First-principles data

compound & space group & case & theory & result \\
\hline
Tl2La4Ag4Te9 & No. 12 & temperature: 300 & Boltzmann equation in the hybrid HSE06 & average κ_L at 300 K (HSE06, BTE) 0.30 W/m·K; κ_L along the lowest-κ direction at 300 K (HSE06, BTE) 0.20 W/m·K; ratio of largest to smallest principal lattice thermal conductivity at 300 K from the phonon Boltzmann equation at the HSE06 level 2.16; mean fractional phonon linewidth ⟨Γ/ω⟩ at T = 300 K from HSE06 7.8 %; fraction of the lattice thermal conductivity due to wave-like tunneling at 300 K with the HSE06 hybrid functional 50 % \\
MoBO3 & No. 167 & - & PBE0 & magnetization M 0.0 μ_B/atom \\